Computed values

Crystal	System	Theory	Remark	Effective d33 of a film clamped by its substrate, along the film normal [pm/V]
Gd-substituted polar orthorhombic ZrO2 with Gd on 6.25% of cation sites and 1.56% of the O sites vacant to compensate it	Zr30Gd2O63 SQS (one configuration), (001) film, in-plane strain +1% biaxial, single domain, long axis labelled 1, polarization axis labelled 3 with its sense taken from the fluorite parent	r²SCAN	not checked against measurements	-3.87
wurtzite GaN co-doped with Zn (16.7% of cation sites) and Ti (16.7% of cation sites)	(0001) film, 0% epitaxial strain, one Ga32Zn8Ti8N48 SQS supercell, single-domain state	r²SCAN	the same calculation in r2SCAN+rVV10 missed its lab check	2.80
Ce-doped polar orthorhombic Hf0.5Zr0.5O2 (Pca2₁) with Ce on 12.5% of cation sites	Hf14Zr14Ce4O64 SQS (one configuration), (111) film, in-plane strain -2% biaxial, single domain, long axis labelled 1, polarization axis labelled 3 with its sense taken from the fluorite parent	r2SCAN+rVV10	not checked against measurements	-4.09
HfO2, polar orthorhombic phase (Pca21)	(111) film with εxx = εyy = +3% in the film plane, monodomain, index 1 for the long axis, index 3 for the polarization direction relative to fluorite	GGA-PBEsol	not checked against measurements	-0.08
wurtzite AlN with Mg on 16.7% of the cation sites and Ti on 16.7% of the cation sites	(0001) film at +2% biaxial strain, one quasi-random Al32Mg8Ti8N48 cell, single domain	r²SCAN	the same calculation in r2SCAN+rVV10 missed its lab check	12.74
polar orthorhombic (Pca21) HfO2 with uncompensated vacancies on 1.56% of the O sites	(111) film at +2% biaxial strain, Hf32O63 cell, single domain, axis 1 the long one and 3 along the polarization as counted from fluorite	LDA	not checked against measurements	-0.47
wurtzite-type ZnO with calcium substituted on 8.33% of the cation sites	(0001) film, +2% epitaxial strain, one Zn44Ca4O48 SQS supercell, single-domain state	r²SCAN	the same calculation in r2SCAN+rVV10 missed its lab check	11.64
Ce-doped polar orthorhombic HfO2 (Pca2₁) with Ce on 6.25% of cation sites	Hf30Ce2O64 SQS (one configuration), (111) film, in-plane strain +1% biaxial, single domain, long axis labelled 1, polarization axis labelled 3 with its sense taken from the fluorite parent	r²SCAN	not checked against measurements	-2.21